Computed values

formula  symmetry  system  method  remark  result
gaseous RhCp(C2H4)  -  name: (cyclopentadienyl)(ethylene)rhodium  binary-encounter-Bethe (BEB) theory on Hartree-Fock orbitals with an ωB97M-V threshold  not checked against measurements; Hartree-Fock's electronic state may differ from DFT's  maximum total EI cross section 21.9 Å²; electron ionization (EI) cross-section peak energy 75 eV
In-Ga-Zn oxide (amorphous, 5:1:6 metal atomic ratio)  -  Zn atom (bonded to 4 O at 1.97 to 2.06 Å), defect-free, quenched sample 1  HSE06 on r²SCAN geometries  such values missed their lab check; a learned potential made the glass  C_Q(⁶⁷Zn) 32.5 MHz
gas-phase reaction cyclo[CH2CH2CH2CHCH] → cyclo[CH2CH2CHCHCH] + H  -  -  r²SCAN-D4//PBE0-D3(BJ)  not checked against measurements  enthalpy of reaction at 298 K 321.3 kJ mol⁻¹
a-InGaZnO4 at a low density of 5.53 g/cm³  -  In atom (with a share of the trapped electrons; neighbours O at 2.17, 2.18, 2.18 and 2.24 Å; nearest metal Ga at 2.62 Å; 3.84 Å from the defect) at interstitial H (charge -1; as a hydroxyl; nearest metals Ga at 2.6 Å, Ga at 2.7 Å, Zn at 2.8 Å, In at 2.9 Å and In at 3.0 Å)  HSE06 on r²SCAN geometries  such values missed their lab check, which had only other elements; a learned potential made the glass; metals trap two of the electrons, and in HSE06 such forms are almost never as stable as charge +1; includes a lasting rearrangement of the glass; the sign means little, as η is near 1  ¹¹⁵In C_Q -256 MHz; electric field gradient asymmetry parameter 0.98
Sc2Al  P63/mmc  -  RPBE//rev-vdW-DF2  -  enthalpy of formation -0.35 eV atom⁻¹
dissociative electron attachment to gas-phase InHI2 yielding I⁻ and InHI  -  -  PBE0-D3(BJ)//ωB97X-D3(BJ)  not checked against measurements  thermodynamic energy threshold E_thr at 0 K -0.18 eV
gaseous Ru(C6H6)⁻  -  quartet, anion of: (benzene)ruthenium  ωB97X-D3(BJ)  -  Ru–C distance (center to ligand) 2.230 Å
Pca2₁ HfO2 with 12.5% Nd on cation sites, compensated by vacancies on 3.12% of O sites  -  stress-free, one quasi-random Hf28Nd4O62 cell  hybrid DFT (HSE06)  not checked against measurements; the polar phase is strongly distorted  B_VRH 185 GPa; Hill-averaged shear modulus 89 GPa
hydroxylated monoclinic ZrO2(-111), with 4.5 bridging OH per nm²  -  tetrakis(dimethylamido)zirconium adsorbed on a full inhibitor layer of bis(dimethylamino)dimethylsilane (bound by SiMe2(NMe2)2 + H* → SiC4H12N* + C2H7N; 2.3 per nm²), less one molecule per cell,, 1.33 nm² cell  rev-vdW-DF2//r²SCAN+rVV10  not checked against measurements  molecular E_ads, negative for exothermic adsorption -1.56 eV
the gas-phase dissociative electron attachment e⁻ + InMe2(NH3) → InMe(NH3) + CH3⁻  -  -  CCSD(T)//ωB97X-D3(BJ)  not checked against measurements  thermodynamic energy threshold E_thr at 0 K 1.18 eV
beta-Si3N4  -  Fe_Si, charge -1, 5 unpaired electrons, no free-carrier scattering, 1e20 defects/cm³, averaged over directions  PBEsol (partly with r²SCAN force constants) + T-matrix and Boltzmann transport  the same calculation in r2SCAN missed its lab check on dopants that give free carriers; the defect's scattering is probably a little low; leaves out scattering by the defect's spin or reorientation; this method makes the pure crystal's conductivity far too high  κL (300 K, boundary MFP 20 nm) 16.4 W m⁻¹ K⁻¹; κL (300 K, boundary MFP 100 nm) 30.3 W m⁻¹ K⁻¹; κL (300 K, boundary MFP 1000 nm) 51.9 W m⁻¹ K⁻¹
Rh  Fm-3m  freestanding 1.21-nm-thick (110)-oriented thin film, 9 atomic layers, with 9.8 Cl atoms/nm² adsorbed in an ordered layer on the top face  RPBE on rescaled r²SCAN geometries  functionals differ widely on its moments  density of states at the Fermi energy per conductor atom 1.62 states/(eV atom)
fluorinated rutile GeO2(110), with 5.6 terminal F and 5.6 bridging F per nm²  -  etch step *GeF2 + HCl(g) → *GeF2-Cl + H (on 1 O) (HCl splitting its H-Cl bond), at a site with one Ge that starts bonded to O at 1.84, O at 1.84, O at 1.86, O at 1.86, F at 1.92 and F at 1.92 Å, 1.07 nm² cell  HSE06-D3(BJ)//r²SCAN+rVV10  not checked against measurements; other bonds change too; sensitive to the slab's thickness; the product isn't quite the equation's  E_rxn (product minus isolated reactants) 1.77 eV
α-cristobalite SiO2(101) slab with single (Q3) silanols at a coverage of 4.9 nm⁻²  -  Cl atom (in C4H9Cl2HfO; bonded to Hf; one of 2 alike) of the adsorbed product of the step O-HfCl3* + tBuOH → O-HfCl2(OtBu)* + HCl (earlier: HfCl4 binds at O-H and loses Cl as HCl), coverage 0.61 per nm²  HSE06 ΔSCF on r²SCAN+rVV10 geometries  its lab check passed, but had no case like this; the product may have lower forms  binding energy Eb of the chlorine 2p3/2 level with respect to the vacuum level of the surface without adsorbates (calibrated to one measured line) 204.41 eV
Ag in place of one Sc atom 0.2 Å below the Al/Sc-terminated Al3Sc(111) surface  -  -  RPBE on rescaled rev-vdW-DF2 geometries  the same calculation in rev-vdW-DF2 missed its lab check on pure metals  formation energy of substitutional Ag on the Sc site (referenced to the elemental solids) 1.61 eV; energy of the impurity at this site relative to the same kind of site 4.9 Å deep (negative means more stable here) -0.93 eV
amorphous In-Ga-Zn oxide (In:Ga:Zn = 1:2:1)  -  Ga atom (bonded to 4 O; to 5 O without the defect; 2.16 Å from the defect) at an O vacancy (charge +2; the missing O was bonded to 1 In and 2 Ga; nearest metals In at 1.8 Å, Ga at 1.9 Å, Ga at 2.2 Å, Ga at 3.5 Å and Zn at 3.7 Å)  HSE06 on r²SCAN geometries  such values missed their lab check; a learned potential made the glass; includes a lasting rearrangement of the glass  C_Q (e²qQ/h) of ⁷¹Ga -11.3 MHz